First-principles data

According to scalar-relativistic LDA, a single gas-phase pair of neutral Nb and Cd atoms (lowest-energy state found, with respect to the isolated atoms) (remark: not checked against measurements) has an interatomic potential energy U(r) at r = 1.3 Å of 59.90 eV, an interatomic potential energy U(r) at r = 1.4 Å of 39.90 eV, an interatomic potential energy U(r) at r = 1.5 Å of 26.59 eV, an interatomic potential energy U(r) at r = 1.6 Å of 17.67 eV, an interatomic potential energy U(r) at r = 1.8 Å of 7.529 eV and an interatomic potential energy U(r) at r = 2 Å of 2.753 eV.
According to scalar-relativistic Hartree-Fock, an isolated pair of neutral S and Rb atoms (lowest electronic state found, relative to the separate atoms) (remark: not checked against measurements) has an interatomic potential energy U(r) at r = 1.8 Å of 6.645 eV, an interatomic potential energy U(r) at r = 2 Å of 2.719 eV, an interatomic potential energy U(r) at r = 2.2 Å of 0.505 eV and an interatomic potential energy U(r) at r = 2.4 Å of -0.667 eV.
According to scalar-relativistic r²SCAN, a single gas-phase pair of neutral Pd and In atoms (lowest-energy state found, with respect to the isolated atoms) (remark: not checked against measurements) has an interatomic potential energy U(r) at r = 0.35 Å of 8712.5 eV, an interatomic potential energy U(r) at r = 0.4 Å of 5996.3 eV, an interatomic potential energy U(r) at r = 0.45 Å of 4322.0 eV, an interatomic potential energy U(r) at r = 0.5 Å of 3211.7 eV, an interatomic potential energy U(r) at r = 0.6 Å of 1833.2 eV and an interatomic potential energy U(r) at r = 0.7 Å of 1046.7 eV.
At the scalar-relativistic LDA level, a single gas-phase pair of neutral Mg and Sn atoms (lowest-energy state found, with respect to the isolated atoms) (remark: not checked against measurements) shows an interatomic potential energy U(r) at r = 0.2 Å of 10691.9 eV, an interatomic potential energy U(r) at r = 0.25 Å of 6576.2 eV, an interatomic potential energy U(r) at r = 0.3 Å of 4355.5 eV, an interatomic potential energy U(r) at r = 0.35 Å of 3035.8 eV, an interatomic potential energy U(r) at r = 0.4 Å of 2155.0 eV and an interatomic potential energy U(r) at r = 0.45 Å of 1549.0 eV.
At the scalar-relativistic PBE0 level, a single gas-phase pair of neutral Ga and Cd atoms (lowest-energy state found, with respect to the isolated atoms) (remark: not checked against measurements) shows an interatomic potential energy U(r) at r = 2.2 Å of 0.659 eV, an interatomic potential energy U(r) at r = 2.4 Å of 0.004 eV and an interatomic potential energy U(r) at r = 2.6 Å of -0.258 eV.
According to scalar-relativistic MP2, a single gas-phase pair of neutral As and Sn atoms (lowest-energy state found, with respect to the isolated atoms) (remark: not checked against measurements) has an interatomic potential energy U(r) at r = 0.8 Å of 492.0 eV, an interatomic potential energy U(r) at r = 0.9 Å of 299.0 eV, an interatomic potential energy U(r) at r = 1 Å of 183.2 eV, an interatomic potential energy U(r) at r = 1.1 Å of 114.4 eV, an interatomic potential energy U(r) at r = 1.2 Å of 72.76 eV and an interatomic potential energy U(r) at r = 1.3 Å of 46.67 eV.
According to scalar-relativistic ωB97M-V, a single gas-phase pair of neutral Si and Ga atoms (lowest-energy state found, with respect to the isolated atoms) (remark: not checked against measurements) has an interatomic potential energy U(r) at r = 0.2 Å of 8278.2 eV, an interatomic potential energy U(r) at r = 0.25 Å of 5187.7 eV, an interatomic potential energy U(r) at r = 0.3 Å of 3390.8 eV, an interatomic potential energy U(r) at r = 0.35 Å of 2286.0 eV, an interatomic potential energy U(r) at r = 0.4 Å of 1591.9 eV and an interatomic potential energy U(r) at r = 0.45 Å of 1147.6 eV.
According to scalar-relativistic LDA, a single gas-phase pair of neutral O and Pb atoms (lowest-energy state found, with respect to the isolated atoms) (remark: not checked against measurements) has an interatomic potential energy U(r) at r = 0.5 Å of 1035.3 eV, an interatomic potential energy U(r) at r = 0.6 Å of 576.7 eV, an interatomic potential energy U(r) at r = 0.7 Å of 334.5 eV and an interatomic potential energy U(r) at r = 0.8 Å of 200.7 eV.
According to scalar-relativistic MP2, a single gas-phase pair of neutral Ne and Au atoms (lowest-energy state found, with respect to the isolated atoms) (remark: not checked against measurements) has an interatomic potential energy U(r) at r = 0.3 Å of 4853.0 eV, an interatomic potential energy U(r) at r = 0.35 Å of 3257.8 eV, an interatomic potential energy U(r) at r = 0.4 Å of 2276.9 eV, an interatomic potential energy U(r) at r = 0.45 Å of 1633.7 eV, an interatomic potential energy U(r) at r = 0.5 Å of 1190.7 eV and an interatomic potential energy U(r) at r = 0.6 Å of 658.6 eV.
At the scalar-relativistic Hartree-Fock level, a single gas-phase pair of neutral V and Hg atoms (lowest-energy state found, with respect to the isolated atoms) (remark: not checked against measurements) shows an interatomic potential energy U(r) at r = 0.3 Å of 10246.9 eV, an interatomic potential energy U(r) at r = 0.35 Å of 6845.2 eV, an interatomic potential energy U(r) at r = 0.4 Å of 4675.0 eV, an interatomic potential energy U(r) at r = 0.45 Å of 3292.6 eV, an interatomic potential energy U(r) at r = 0.5 Å of 2389.3 eV and an interatomic potential energy U(r) at r = 0.6 Å of 1328.4 eV.
According to scalar-relativistic LDA, a single gas-phase pair of neutral Co and Hg atoms (lowest-energy state found, with respect to the isolated atoms) (remark: not checked against measurements) has an interatomic potential energy U(r) at r = 1.4 Å of 28.94 eV, an interatomic potential energy U(r) at r = 1.5 Å of 18.38 eV, an interatomic potential energy U(r) at r = 1.6 Å of 11.44 eV, an interatomic potential energy U(r) at r = 1.8 Å of 4.064 eV, an interatomic potential energy U(r) at r = 2 Å of 0.753 eV and an interatomic potential energy U(r) at r = 2.2 Å of -0.484 eV.
According to scalar-relativistic MP2, a single gas-phase pair of neutral K and Cd atoms (lowest-energy state found, with respect to the isolated atoms) (remark: not checked against measurements) has an interatomic potential energy U(r) at r = 0.3 Å of 6361.5 eV, an interatomic potential energy U(r) at r = 0.35 Å of 4302.9 eV, an interatomic potential energy U(r) at r = 0.4 Å of 3014.9 eV, an interatomic potential energy U(r) at r = 0.45 Å of 2185.1 eV, an interatomic potential energy U(r) at r = 0.5 Å of 1626.4 eV and an interatomic potential energy U(r) at r = 0.6 Å of 955.7 eV.